Calculated properties

DFT (r2SCAN) gives TlSn4SbO12 (space group P21212) a highest hole effective mass in any crystal direction of 13.98 m_e, a splitting between the top two valence bands at the VBM of 0.03 eV, a minimum energy separation to the next conduction band for states near the CBM of 1.52 eV, a closest approach in energy of the top valence band to the next lower band around the VBM of 0.00 eV, a magnitude of the exchange splitting of the conduction band edge of 0.00 eV and a magnitude of the exchange splitting of the valence band edge of 0.00 eV.

DFT (r2SCAN) gives alpha-GeSe a highest hole effective mass in any crystal direction of 0.86 m_e, a splitting between the top two valence bands at the VBM of 0.53 eV, a minimum energy separation to the next conduction band for states near the CBM of 1.55 eV, a closest approach in energy of the top valence band to the next lower band around the VBM of 0.21 eV, a magnitude of the exchange splitting of the conduction band edge of 0.00 eV and a magnitude of the exchange splitting of the valence band edge of 0.00 eV.

r²SCAN+rVV10 predicts that InTeCl (space group Pnnm) has a highest hole effective mass in any crystal direction of 1.41 m_e, a splitting between the top two valence bands at the VBM of 0.03 eV, a minimum energy separation to the next conduction band for states near the CBM of 0.36 eV, a closest approach in energy of the top valence band to the next lower band around the VBM of 0.00 eV, a magnitude of the exchange splitting of the conduction band edge of 0.00 eV and a magnitude of the exchange splitting of the valence band edge of 0.00 eV.

a calculation of effective masses (r²SCAN on HSE06's structure, without spin-orbit coupling) gives KCuO (space group Pnma) (remark: or more) a highest hole effective mass in any crystal direction of 50 m_e.